trigonal Zr₂S₂SeTe in P3m1, no. 156
functional: r²SCAN+rVV10
atomic volume: 25.5 Å³ per atom

tetragonal In₂S₂Se in I4₁md, no. 109
functional: PBEsol
static relative permittivity: 8.1

tetragonal MgMnSn in P4/nmm, no. 129
functional: PET-OMat-S (machine-learned potential)
formation energy from the elements: -0.03 eV/atom

hexagonal In₅C₃N in P6₃mc, no. 186
functional: PET-MAD-S 1.6 (machine-learned potential)
Hill shear modulus: 55.55 GPa
Hill-averaged Young's modulus: 141.7 GPa
elastic stiffness constant C11: 199.8 GPa
elastic stiffness constant C12: 89.18 GPa
elastic stiffness constant C13: 56.20 GPa
elastic stiffness constant C33: 159.5 GPa